Computed values

## Cl-on-Ru substitutional defect at a CsCl-type RuAl Σ5 (210)[001] symmetric tilt CSL boundary, segregant areal density 0.84 nm^-2
r²SCAN + Landauer transport results
remark: this method missed its lab check on pure metals' clean boundaries; may not be converged
excess specific resistance relative to the clean boundary: 0.25 fΩ m²
RA product: 2.06 fΩ m²
electron reflection coefficient R (mean): 73.4 %
conductance per area from the Landauer formula: 0.3560 ×10¹⁵ S/m²

## hcp Ru (10-13)[1-210] symmetrical tilt grain boundary containing Zn, dopant on Ru site, 2.25 dopant atoms/nm²
PBEsol + Landauer transport results
remark: the same calculation in r2SCAN missed its lab check on pure metals' clean boundaries; may not be converged
excess specific resistance relative to the clean boundary: 0.139 fΩ m²
RA product: 0.459 fΩ m²
electron reflection coefficient R (mean): 44.5 %
conductance per area from the Landauer formula: 0.9694 ×10¹⁵ S/m²

## O interstitial at the asymmetric Σ75 (3 -4 0)/(2 -11 10) grain boundary in fcc Rh (misorientation 52.2°), stability rank 3 (of 164 sites, from the most stable down) by ML interatomic potential, 0.92 solute atoms per nm² of area
PBEsol + Landauer transport results
remark: the same calculation in r2SCAN missed its lab check on pure metals' clean boundaries
excess specific resistance relative to the clean boundary: -0.002 fΩ m²
RA product: 0.421 fΩ m²
⟨R⟩ for electrons impinging from the (3 -4 0) grain: 49.6 %
⟨R⟩ for electrons impinging from the (2 -11 10) grain: 49.1 %
conductance per area from the Landauer formula: 1.172 ×10¹⁵ S/m²

## P at the Σ5 (310)[001] symmetric tilt grain boundary in bcc Mo, interstitial, 3.19 solute atoms per nm²
PBEsol + Landauer transport results
remark: the same calculation in r2SCAN missed its lab check on pure metals' clean boundaries; the solute changed the boundary's structure; may not be converged
excess specific resistance relative to the clean boundary: 0.136 fΩ m²
RA product: 0.774 fΩ m²
electron reflection coefficient R (mean): 49.5 %
conductance per area from the Landauer formula: 0.6400 ×10¹⁵ S/m²

## Σ3 (111) symmetric tilt grain boundary about the [1-10] axis in CsCl-type NiAl, with Co substituting for Al, segregant areal density 1.76 nm^-2
PBEsol + Landauer transport results
remark: the same calculation in r2SCAN missed its lab check on pure metals' clean boundaries; what a magnetic solute adds depends strongly on the functional; may not be converged
excess specific resistance relative to the clean boundary: 0.381 fΩ m²
RA product: 1.06 fΩ m²
electron reflection coefficient R (mean): 53.5 %
conductance per area from the Landauer formula: 0.5042 ×10¹⁵ S/m²

## substitutional Si on the Mo site at the (112)[1-10] symmetric tilt grain boundary of C11b MoSi2, segregant areal density 1.22 nm^-2
LAK + Landauer transport results
remark: the same calculation in r2SCAN missed its lab check on pure metals' clean boundaries; may not be converged; sensitive to the cell, as the crystal has few channels
excess specific resistance relative to the clean boundary: 8.1 fΩ m²
RA product: 24.5 fΩ m²
electron reflection coefficient R (mean): 74.0 %
conductance per area from the Landauer formula: 0.03024 ×10¹⁵ S/m²

## Al at the Σ9 (114)[1-10] symmetric tilt grain boundary in fcc Cu, substituting for Cu, 3.69 solute atoms per nm²
PBEsol + Landauer transport results
remark: the same calculation in r2SCAN missed its lab check on pure metals' clean boundaries; a lower structure may exist; may not be converged
excess specific resistance relative to the clean boundary: 0.065 fΩ m²
RA product: 0.182 fΩ m²
electron reflection coefficient R (mean): 17.2 %
conductance per area from the Landauer formula: 0.9407 ×10¹⁵ S/m²

## aluminum on the Co sublattice at the Σ11 (113)[1-10] symmetric tilt grain boundary in fluorite CoSi2, segregant areal density 2.13 nm^-2
LAK + Landauer transport results
remark: the same calculation in r2SCAN missed its lab check on pure metals' clean boundaries; may not be converged
excess specific resistance relative to the clean boundary: 0.37 fΩ m²
RA product: 2.43 fΩ m²
electron reflection coefficient R (mean): 65.9 %
conductance per area from the Landauer formula: 0.2713 ×10¹⁵ S/m²

## Cl in fcc Ir (at the Σ3 (112)[1-10] STGB), dopant on Ir site, 5.52 dopant atoms/nm²
LAK + Landauer transport results
remark: the same calculation in r2SCAN missed its lab check on pure metals' clean boundaries; may not be converged
excess specific resistance relative to the clean boundary: 0.287 fΩ m²
RA product: 0.890 fΩ m²
electron reflection coefficient R (mean): 63.7 %
conductance per area from the Landauer formula: 0.7153 ×10¹⁵ S/m²

## P in place of Si at the (131) twin boundary in C54-phase TiSi2, solute loading 1.37 atoms nm⁻², a the shortest axis, c the longest
PBEsol + Landauer transport results
remark: the same calculation in r2SCAN missed its lab check on pure metals' clean boundaries; may not be converged
excess specific resistance relative to the clean boundary: -0.020 fΩ m²
RA product: 1.90 fΩ m²
electron reflection coefficient R (mean): 54.2 %
conductance per area from the Landauer formula: 0.2854 ×10¹⁵ S/m²

## Si substituting for Sc at the Σ3 (112)[1-10] symmetric tilt grain boundary in L12 Al3Sc, segregant areal density 1.22 nm^-2
PBEsol + Landauer transport results
remark: the same calculation in r2SCAN missed its lab check on pure metals' clean boundaries; may not be converged
excess specific resistance relative to the clean boundary: 0 fΩ m²
RA product: 1.74 fΩ m²
electron reflection coefficient R (mean): 49.5 %
conductance per area from the Landauer formula: 0.2850 ×10¹⁵ S/m²

## C at the Σ9 (114)[1-10] symmetric tilt grain boundary in bcc W, interstitial, 1.17 solute atoms per nm²
r²SCAN + Landauer transport results
remark: this method missed its lab check on pure metals' clean boundaries; may not be converged
excess specific resistance relative to the clean boundary: 0 fΩ m²
RA product: 1.32 fΩ m²
electron reflection coefficient R (mean): 53.4 %
conductance per area from the Landauer formula: 0.4048 ×10¹⁵ S/m²